Computed values

Q: What does r2SCAN give for LiAgZnF4 [Imma]?
A: The number of electrons in occupied 4d states per Ag atom is 9.9, the normalized first moment of the occupied Ag 4d projected density of states about the VBM is -0.85 eV, the number of electrons in occupied 3d states per Zn atom is 10, the normalized first moment of the occupied Zn 3d projected density of states about the VBM is -4.37 eV, the number of electrons in occupied 2p states per F atom is 5.8 and the normalized first moment of the occupied F 2p projected density of states about the VBM is -3.92 eV.